{"compound": "BaAu", "space_group": "R-3m, rhombohedral", "method": "PBEsol", "Voigt–Reuss–Hill shear modulus [GPa]": 7.51, "VRH Young's modulus [GPa]": 20.04, "elastic stiffness coefficient c11 [GPa]": 54.71, "elastic stiffness coefficient c12 [GPa]": 34.45, "elastic stiffness coefficient c13 [GPa]": 7.58, "elastic stiffness coefficient c33 [GPa]": 17.15}
{"compound": "ZrHf3N4", "space_group": "I4/mmm", "system": "on the lattice of ZrTi3N4", "method": "r2SCAN", "electrical resistivity at 300 K [micro-ohm cm]": 8.9}
{"compound": "Zn3S2Te", "space_group": "I-4m2, tetragonal", "method": "PBEsol", "average electron effective mass [m0]": 0.13}
{"compound": "SrPbFeNbO6", "space_group": "F-43m", "method": "r2SCAN", "remark": "not the ground state; doubtful: two programs disagree under PBEsol", "largest single-site spin moment (m_max) [μB]": 4.071, "energy relative to the composition-weighted average of Sr2FeNbO6 and Pb2FeNbO6 in their Fm-3m forms [meV atom⁻¹]": -0.674}
{"compound": "Rb2SrCd2S4", "space_group": "C2/m, monoclinic", "system": "(001) in-plane biaxial strain of +1%", "method": "r2SCAN+D3(BJ)", "E_strain [meV atom⁻¹]": 1.210, "average in-plane stress (tensile positive) [GPa]": 0.675}
{"compound": "Sn4Ge2Si3C3", "space_group": "Cm, monoclinic", "method": "LDA", "remark": "doubtful: it includes the strain energy of another functional's geometry", "E_form [eV atom⁻¹]": 0.68}
{"compound": "Sc2Ru3In", "space_group": "Cmmm, orthorhombic", "method": "HSE12s", "density of states N(E) averaged over approximately EF ± 0.2 eV [states/eV per atom]": 0.539}
{"compound": "BaZnO2", "space_group": "Cmcm, orthorhombic", "system": "-1.5% biaxial (001) strain at constant perpendicular cell length", "method": "r2SCAN", "calculated minimum direct energy gap [eV]": 3.009}
{"compound": "Pt4Pd3Si", "space_group": "I4/mmm, tetragonal", "system": "[110], [001] shear strain component = +2.25%", "method": "r2SCAN", "density of states N(E) averaged over approximately EF ± 0.2 eV [states/eV per atom]": 0.953, "E_strain [meV atom⁻¹]": 1.803, "shear stress τ [GPa]": 1.773}
{"compound": "ordered Sn0.5Ge0.125Si0.375", "space_group": "R3m, rhombohedral", "method": "LDA", "atomic volume [A^3/atom]": 26.1}
{"compound": "α-AuTi3", "method": "HISS", "remark": "without LO-TO splitting", "highest phonon wavenumber at q = 0 (without LO–TO splitting) [cm⁻¹]": 255}
{"compound": "MgCd2Se3", "space_group": "Cmc21, orthorhombic", "system": "+2% biaxial (001) strain at constant perpendicular cell length", "method": "PET-OMAD-S (machine-learned potential)", "lowest zone-centre optic mode frequency (negative when imaginary) [cm⁻¹]": 37.46}